First-principles data

gaseous SbHBr2, name: dibromohydridoantimony | B2GP-PLYP-D3(BJ)//ωB97X-D3(BJ) (remark: not checked against measurements) | vertical ionization potential: 9.67 eV | adiabatic ionization energy (rearranged cation): 8.99 eV | electron affinity at the fixed neutral geometry: 0.46 eV | adiabatic electron affinity (AEA): 1.94 eV | anion VDE: 3.50 eV
tantalum (Ta) in Im$\bar{3}$m, No. 229, substitutional Mg atom (Mg$_\text{Ta}$) | r2SCAN + defect scattering theory | dρ_0/dc (c → 0): 5.33 μΩ cm per at.%